Simulation summary

α-cristobalite SiO2(101) with 4.9 single silanols per nm², band of the antisymmetric Si-O stretch of O bonded to two Si (one mode per cell) at the reacting site before the step O-SiMe3* + AlCl3 → O-AlCl2* + SiMe3Cl (earlier: SiMe3(NMe2) binds at O-H and loses NMe2 as HNMe2), 1.6 nm² cell by rev-vdW-DF2 (remark: such values missed their lab check in r2SCAN+rVV10) → harmonic wavenumber 1043 cm-1